Simulation summary

Formula, Case, Functional, Remark, ⁶⁹Ga Fermi-contact hyperfine constant [MHz], Smallest-magnitude ⁶⁹Ga A-tensor principal value [MHz], Intermediate-magnitude principal value of the ⁶⁹Ga hyperfine tensor [MHz], Largest-magnitude principal value of the ⁶⁹Ga hyperfine tensor [MHz]
amorphous InGaZnO4 generated with a cooling rate of 270 K/ps, "Ga atom (neighbours O at 1.82, 1.82, 1.84 and 1.92 Å; nearest metal In at 3.01 Å; 5.07 Å from the defect) at an O vacancy holding one H (charge 0; as H on metal; the missing O was bonded to 2 In and 2 Zn; nearest metals Zn at 1.9 Å, In at 2.0 Å, In at 2.5 Å, Zn at 2.8 Å and In at 3.5 Å)", HSE06 on r2SCAN geometries, not checked against measurements; a learned potential made the glass; this method's Ga and In couplings were 30 to 70% too small in two measured radicals; the isotropic part lacks core polarization; this form is never the stable one in HSE06, 25.3, 23.7, 24.2, 27.9
amorphous Ga2O3 (a-Ga2O3), "Ga atom (neighbours O at 1.81, 1.88, 1.89 and 1.93 Å; nearest metal Ga at 3.01 Å; 4.31 Å from the defect) at an O vacancy (charge +1; the missing O was bonded to 3 Ga; nearest metals Ga at 1.7 Å, Ga at 1.9 Å, Ga at 2.5 Å, Ga at 3.0 Å and Ga at 3.5 Å)", LAK on r2SCAN geometries, not checked against measurements; a learned potential made the glass; the isotropic part lacks core polarization; this form is never the stable one in HSE06, 63.6, 59.6, 60.2, 71.1
amorphous gallium zinc oxide with an atomic Ga:Zn ratio of 1:1, "Ga atom (neighbours O at 1.86, 1.87, 1.87 and 1.88 Å; nearest metal Ga at 2.84 Å; 4.26 Å from the defect) at an O vacancy (charge +1; the missing O was bonded to 2 Ga and 2 Zn; nearest metals Zn at 1.9 Å, Ga at 2.0 Å, Ga at 2.5 Å, Zn at 2.6 Å and Zn at 3.1 Å)", HSE06 on r2SCAN geometries, not checked against measurements; a learned potential made the glass; this method's Ga and In couplings were 30 to 70% too small in two measured radicals; the isotropic part lacks core polarization; this form is never the stable one in HSE06, 74.6, 71.0, 71.3, 81.4
amorphous Ga-Zn oxide (Ga:Zn = 5:1), "Ga atom (neighbours O at 1.81, 1.84 and 1.85 Å; H at 1.59 Å; nearest metal Ga at 3.06 Å; 1.59 Å from the defect) at an O vacancy holding one H (charge 0; as H on metal; the missing O was bonded to 3 Ga and 1 Zn; nearest metals Ga at 1.6 Å, Ga at 1.9 Å, Ga at 2.3 Å, Zn at 2.7 Å and Ga at 3.4 Å)", LAK on r2SCAN geometries, not checked against measurements; a learned potential made the glass; the isotropic part lacks core polarization; this form is never the stable one in HSE06, 481, 459, 459, 525